At the GGA-PBEsol level, trigonal Li24CuZn7P4 (space group No. 156) shows a volume of 13.6 Å³ per atom.
According to r²SCAN+rVV10, cubic Pr3AlN (space group No. 221) has a volume of 25.4 Å³ per atom.
According to DFT-LDA, trigonal LiIr2Pt2 (space group No. 164) has a volume of 13.8 Å³ per atom.
At the r²SCAN+rVV10 level, monoclinic Ge3MoTe3O2F16 (space group No. 5) shows a volume of 15.0 Å³ per atom.
At the HSE level, orthorhombic titanyl nitrate (TiO(NO3)2) (space group No. 43) shows a volume of 11.8 Å³ per atom.
At the r²SCAN+rVV10 level, orthorhombic Ni2SnSb (space group No. 51) shows a volume of 16.8 Å³ per atom.
According to r²SCAN, tetragonal Ti6TaPd9 (space group No. 99) has a volume of 15.6 Å³ per atom.
At the r²SCAN level, triclinic Cr2SnF8 (space group No. 2) shows a volume of 14.5 Å³ per atom.